{"compound": "2H-WS2 (P63/mmc) with Hf on 4.17% of the W sites (7.7×10²⁰ cm⁻³)", "system": "bulk layered crystal, periodic array of neutral dopants, at the undoped r2SCAN+rVV10 lattice, site symmetry -6m2", "method": "r2SCAN+rVV10", "remark": "not checked against measurements", "average first-shell distance around hafnium [Å]": 2.489, "displacement of the Hf atom from its ideal lattice site [Å]": 0.00, "mean NN distance dNN of the replaced atom (undoped host) [Å]": 2.409}